Computed values

a-In–Ga–Zn–O with cation ratio In:Ga:Zn = 3:1:1, O atom (bonded to 4 In at 2.09 to 2.48 Å), pristine structure from quench run 4 by HSE06 on r2SCAN geometries (remark: such values missed their lab check; a learned potential made the glass) -> C_Q(¹⁷O) -2.94 MHz
a-In–Ga–Zn–O with cation ratio In:Ga:Zn = 2:1:1, O atom (bonded to 2 In and 2 Zn at 2.03 to 2.25 Å), pristine structure from quench run 4 by r2SCAN with semicore states (remark: such values missed their lab check; a learned potential made the glass) -> C_Q(¹⁷O) 3.03 MHz
a-In–Ga–Zn–O with cation ratio In:Ga:Zn = 4:2:3, O atom (bonded to 2 In, 1 Ga and 1 Zn at 1.92 to 2.20 Å), pristine structure from quench run 1 by HSE06 on r2SCAN geometries (remark: such values missed their lab check; a learned potential made the glass) -> C_Q(¹⁷O) 2.06 MHz
non-crystalline In-Zn oxide of metal composition In:Zn = 1:2, O atom (bonded to 1 In and 3 Zn; 3.96 Å from the defect) at an O vacancy holding two H (charge +2; as one H on metal and a hydroxyl; the missing O was bonded to 2 In and 2 Zn; nearest metals Zn at 1.9 Å, In at 2.0 Å, In at 2.3 Å, Zn at 3.0 Å and Zn at 3.5 Å) by r2SCAN meta-GGA (remark: such values missed their lab check; a learned potential made the glass; the sign means little, as η is near 1) -> C_Q(¹⁷O) 1.92 MHz, EFG asymmetry parameter η 0.96
InGaZnO4 in a low-density amorphous state at 4.75 g/cm³, O atom (bonded to 1 Ga and 2 Zn; 3.96 Å from the defect) at interstitial H (charge -1; as H on metal; nearest metals Zn at 1.6 Å, Zn at 1.7 Å, Ga at 3.7 Å, In at 3.8 Å and Zn at 3.9 Å) by HSE06 on r2SCAN geometries (remark: such values missed their lab check; a learned potential made the glass; usually not the lowest form at this charge; includes a lasting rearrangement of the glass) -> C_Q(¹⁷O) 5.96 MHz
amorphous In-Ga-Zn oxide (In:Ga:Zn = 1:3:2), O atom (bonded to 3 In and 1 Ga at 1.84 to 2.41 Å), defect-free, quenched sample 3 by r2SCAN with semicore states (remark: such values missed their lab check; a learned potential made the glass) -> C_Q(¹⁷O) -2.62 MHz
non-crystalline In-Ga oxide of metal composition In:Ga = 1:5, O atom (bonded to 2 In and 1 Ga at 1.85 to 2.24 Å), pristine structure from quench run 2 by r2SCAN meta-GGA (remark: such values missed their lab check; a learned potential made the glass) -> C_Q(¹⁷O) 4.75 MHz, EFG asymmetry parameter η 0.43
amorphous Ga-Zn oxide (Ga:Zn = 1:2), O atom (bonded to 4 Zn; 3.53 Å from the defect) at an O vacancy (charge 0; the missing O was bonded to 1 Ga and 2 Zn; nearest metals Ga at 1.5 Å, Zn at 1.6 Å, Zn at 2.0 Å, Ga at 3.1 Å and Zn at 3.6 Å) by HSE06 on r2SCAN geometries (remark: such values missed their lab check; a learned potential made the glass) -> C_Q(¹⁷O) 4.92 MHz
amorphous Ga-Zn oxide (Ga:Zn = 1:1), O atom (bonded to 2 Ga and 1 Zn; 3.18 Å from the defect) at an O vacancy (charge 0; the missing O was bonded to 2 Ga and 1 Zn; nearest metals Zn at 1.6 Å, Ga at 1.6 Å, Ga at 2.7 Å, Zn at 3.7 Å and Ga at 3.7 Å) by LAK on r2SCAN geometries (remark: such values missed their lab check; a learned potential made the glass) -> C_Q(¹⁷O) 5.23 MHz
a-In–Ga–Zn–O with cation ratio In:Ga:Zn = 1:2:1, O atom (bonded to 1 In and 2 Ga; 2.76 Å from the defect) at an O vacancy holding one H (charge +1; as H on metal; the missing O was bonded to 1 In, 2 Ga and 1 Zn; nearest metals Zn at 1.9 Å, In at 2.0 Å, Ga at 2.4 Å, Ga at 2.9 Å and Ga at 3.2 Å) by r2SCAN meta-GGA (remark: such values missed their lab check; a learned potential made the glass; includes a lasting rearrangement of the glass) -> C_Q(¹⁷O) 5.41 MHz, EFG asymmetry parameter η 0.34
a-In–Ga–Zn–O with cation ratio In:Ga:Zn = 3:2:1, O atom (bonded to 2 In and 1 Ga at 1.82 to 2.22 Å), pristine structure from quench run 2 by r2SCAN meta-GGA (remark: such values missed their lab check; a learned potential made the glass) -> C_Q(¹⁷O) 4.59 MHz, EFG asymmetry parameter η 0.10
non-crystalline In-Zn oxide of metal composition In:Zn = 1:1, O atom (bonded to 1 In and 4 Zn; to 1 In and 3 Zn without the defect; 2.86 Å from the defect) at an O vacancy holding one H (charge +1; as H on metal; the missing O was bonded to 1 In and 3 Zn; nearest metals Zn at 1.9 Å, In at 1.9 Å, Zn at 2.1 Å, Zn at 2.6 Å and Zn at 3.3 Å) by HSE06 on r2SCAN geometries (remark: such values missed their lab check; a learned potential made the glass) -> C_Q(¹⁷O) -2.42 MHz
amorphous In-Ga oxide (In:Ga = 2:1), O atom (bonded to 3 In; to 3 In and 1 Ga without the defect; 2.51 Å from the defect) at an O vacancy holding two H (charge 0; as two H on metals; the missing O was bonded to 4 In; nearest metals In at 2.1 Å, In at 2.2 Å, In at 2.6 Å, In at 2.6 Å and In at 3.5 Å) by LAK on r2SCAN geometries (remark: such values missed their lab check; a learned potential made the glass) -> C_Q(¹⁷O) 3.51 MHz
In2O3 (amorphous), O atom (bonded to 4 In; 2.68 Å from the defect) at interstitial H (charge -1; as H on metal; nearest metals In at 1.8 Å, In at 1.9 Å, In at 3.2 Å, In at 3.3 Å and In at 3.4 Å) by HSE06 on r2SCAN geometries (remark: such values missed their lab check; a learned potential made the glass; usually not the lowest form at this charge; includes a lasting rearrangement of the glass; the sign means little, as η is near 1) -> C_Q(¹⁷O) 1.77 MHz
amorphous In-Ga oxide (In:Ga = 1:1), O atom (bonded to 4 In; 3.00 Å from the defect) at interstitial H (charge -1; as H on metal; nearest metals In at 1.9 Å, In at 2.3 Å, In at 2.7 Å, In at 3.2 Å and Ga at 3.4 Å) by r2SCAN meta-GGA (remark: such values missed their lab check; a learned potential made the glass; usually not the lowest form at this charge) -> C_Q(¹⁷O) 4.09 MHz, EFG asymmetry parameter η 0.17
non-crystalline In-Zn oxide of metal composition In:Zn = 1:3, O atom (bonded to 2 In and 2 Zn; 2.80 Å from the defect) at an O vacancy holding one H (charge -1; as H on metal; the missing O was bonded to 1 In and 3 Zn; nearest metals Zn at 1.5 Å, Zn at 2.0 Å, Zn at 2.1 Å, In at 2.1 Å and In at 3.5 Å) by HSE06 on r2SCAN geometries (remark: such values missed their lab check; a learned potential made the glass; it may ionize in a larger cell; metals trap two of the electrons, and in HSE06 such forms are almost never as stable as charge +1) -> C_Q(¹⁷O) 4.29 MHz
amorphous In-Ga-Zn oxide (In:Ga:Zn = 5:1:6), O atom (bonded to 1 In and 3 Zn at 1.98 to 2.12 Å), defect-free, quenched sample 4 by r2SCAN meta-GGA (remark: such values missed their lab check; a learned potential made the glass) -> C_Q(¹⁷O) 2.90 MHz, EFG asymmetry parameter η 0.50
Ga2O3 (amorphous), O atom (bonded to 3 Ga; 3.70 Å from the defect) at interstitial H (charge -1; as a hydroxyl; nearest metals Ga at 2.6 Å, Ga at 2.6 Å, Ga at 2.8 Å, Ga at 2.9 Å and Ga at 3.1 Å) by LAK on r2SCAN geometries (remark: such values missed their lab check; a learned potential made the glass; metals trap two of the electrons, and in HSE06 such forms are almost never as stable as charge +1; includes a lasting rearrangement of the glass) -> C_Q(¹⁷O) 5.35 MHz
a-In–Ga–Zn–O with cation ratio In:Ga:Zn = 4:1:1, O atom (bonded to 4 In; 3.32 Å from the defect) at interstitial H (charge +1; as a hydroxyl; nearest metals Ga at 2.4 Å, In at 2.6 Å, In at 2.6 Å, In at 2.9 Å and Ga at 3.2 Å) by LAK on r2SCAN geometries (remark: such values missed their lab check; a learned potential made the glass) -> C_Q(¹⁷O) -2.17 MHz
amorphous In-Ga-Zn oxide (In:Ga:Zn = 2:1:2), O atom (bonded to 1 In and 3 Zn; 4.00 Å from the defect) at interstitial H (charge -1; as H on metal; nearest metals Zn at 1.8 Å, In at 1.9 Å, Zn at 2.4 Å, In at 3.3 Å and Zn at 3.4 Å) by HSE06 on r2SCAN geometries (remark: such values missed their lab check; a learned potential made the glass; usually not the lowest form at this charge) -> C_Q(¹⁷O) 2.13 MHz
a-In–Ga–Zn–O with cation ratio In:Ga:Zn = 5:1:3, O atom (bonded to 2 In and 1 Zn at 2.00 to 2.05 Å), pristine structure from quench run 2 by r2SCAN meta-GGA (remark: such values missed their lab check; a learned potential made the glass; the sign means little, as η is near 1) -> C_Q(¹⁷O) -3.72 MHz, EFG asymmetry parameter η 0.91
amorphous In-Ga-Zn oxide (In:Ga:Zn = 3:1:2), O atom (bonded to 4 In at 2.08 to 2.27 Å), defect-free, quenched sample 7 by r2SCAN with semicore states (remark: such values missed their lab check; a learned potential made the glass) -> C_Q(¹⁷O) 4.45 MHz
non-crystalline In-Ga oxide of metal composition In:Ga = 3:1, O atom (bonded to 4 In at 2.03 to 2.50 Å), pristine structure from quench run 3 by HSE06 on r2SCAN geometries (remark: such values missed their lab check; a learned potential made the glass) -> C_Q(¹⁷O) 3.67 MHz
non-crystalline In-Zn oxide of metal composition In:Zn = 5:1, O atom (bonded to 3 In and 1 Zn at 2.08 to 2.37 Å), pristine structure from quench run 1 by r2SCAN with semicore states (remark: such values missed their lab check; a learned potential made the glass) -> C_Q(¹⁷O) 1.28 MHz